Task: estimate the PET-OMat-S (machine-learned potential) result for monoclinic Sb4SeTe5 [C2/m, monoclinic].
Answer: K_0 21 GPa

Q: What does PET-OMat-S (machine-learned potential) give for hexagonal NiTiAs [P63/mmc, hexagonal]?
A: The K_0 is 148 GPa.

Task: estimate the DFT-HSE06 result for orthorhombic TiPTe [Immm, orthorhombic].
Answer: K_0 113 GPa

Task: estimate the DFT-PBEsol result for monoclinic Pb3CdSSeTe2 [Cm, monoclinic].
Answer: K_0 33 GPa

Q: What does DFT-PBEsol give for orthorhombic CuNi2Mg3 [Cmmm, orthorhombic]?
A: The K_0 is 90 GPa.

Q: What does DFT-PBEsol give for tetragonal CdMgK2Sb2 [P-4m2, tetragonal]?
A: The K_0 is 25 GPa.

Task: estimate the PET-OMat-S (machine-learned potential) result for orthorhombic AlZn2AuLa [Imm2, orthorhombic].
Answer: K_0 76 GPa

Q: What does rVV10 give for Nb2SnS2Se4 [P3m1]?
A: The K_0 is 42 GPa.

Q: What does PET-OMat-S (machine-learned potential) give for tetragonal Al5Rh3 [P4mm, tetragonal]?
A: The K_0 is 120 GPa.

Task: estimate the DFT-PBEsol result for orthorhombic Nb2HfC2 [Immm, orthorhombic].
Answer: K_0 217 GPa

Task: estimate the DFT-PBEsol result for monoclinic Tl2MgCl4 [C2/m, monoclinic].
Answer: K_0 18 GPa

Task: estimate the MACE-MPA-0 (machine-learned potential) result for rhombohedral SrBaNaO6I [R3, rhombohedral].
Answer: K_0 38 GPa

Task: estimate the DFT-HSE06 result for BaRh2Cu3 [P6/mmm].
Answer: K_0 100 GPa

Q: What does DFT-PBEsol give for trigonal B2Al4AsSb5 [P3m1, trigonal]?
A: The K_0 is 65 GPa.

Task: estimate the DFT-PBEsol result for Y5Pb2O12 [C2/m].
Answer: K_0 139 GPa

Task: estimate the HSE03+SOC result for Cs2KRbTe2 [P-4m2].
Answer: K_0 11 GPa